{"formula": "amorphous Ga-Zn oxide (Ga:Zn = 1:2)", "case": "O atom (bonded to 1 Ga and 3 Zn at 1.84 to 2.09 Å) (the higher in coupling of 2 such), defect-free, quenched sample 5", "xc": "HSE06 on r2SCAN geometries", "remark": "such values missed their lab check; a learned potential made the glass", "¹⁷O QCC (C_Q) [MHz]": -2.80}
{"formula": "an O vacancy near the interface of SiO2 on Si0.75Ge0.25(001) strained to Si", "case": "0.9 Å into the Si0.75Ge0.25 from interface 1, total charge 0, reaction: Si-Si + H2O → Si-OH + H-Si", "xc": "RPBE", "remark": "one path at one site in one model; the bonds that change differ from those named; the reactants have a lower arrangement; not checked against measurements", "activation barrier in the forward direction [eV]": 0.48, "ΔE = E_final − E_initial [eV]": -0.81}
{"formula": "Zn_i in amorphous Ta50N32O18", "case": "relaxed from the largest voids, site-averaged", "xc": "RPBE on r2SCAN geometries", "remark": "not checked against measurements; a learned potential made the glass; the glass settled further at some sites", "E_sol (ref. bulk Zn) [eV]": 1.28}
{"formula": "Nb_Mo+O_Te complex, two substituents on neighbouring sites, in isolated free-standing monolayer 2H-MoTe2", "xc": "r2SCAN+rVV10 + SOC", "remark": "such values missed their lab check", "acceptor ionization energy (0/-) [eV]": 0.35, "trap depth E_c − E_t (0/-) [eV]": 0.69, "Fermi-level position of the 0/-1 charge-state transition, with the vacuum level as zero [eV]": -4.60}